Task: estimate the DFT (r2SCAN) result for LaPdP (P63/mmc).
Answer: volume-normalized absorption cross section of a small nanosphere in water (400–700 nm) 13 μm²/μm³ and volume-normalized absorption cross section of a small nanosphere in water (700–1350 nm) 1.8 μm²/μm³

Q: What does DFT (r2SCAN) give for YRh2Pt3 (Cmmm, orthorhombic)?
A: The volume-normalized absorption cross section of a small nanosphere in water (400–700 nm) is 14 μm²/μm³ and the volume-normalized absorption cross section of a small nanosphere in water (700–1350 nm) is 3.2 μm²/μm³.

Q: What does DFT (r2SCAN) give for La3ZrP5 (P63/mcm)?
A: The volume-normalized absorption cross section of a small nanosphere in water (400–700 nm) is 12 μm²/μm³ and the volume-normalized absorption cross section of a small nanosphere in water (700–1350 nm) is 5.4 μm²/μm³.

Q: What does DFT (r2SCAN) give for NbPt2Zn (P4/mmm, tetragonal)?
A: The volume-normalized absorption cross section of a small nanosphere in water (400–700 nm) is 13 μm²/μm³ and the volume-normalized absorption cross section of a small nanosphere in water (700–1350 nm) is 4.2 μm²/μm³.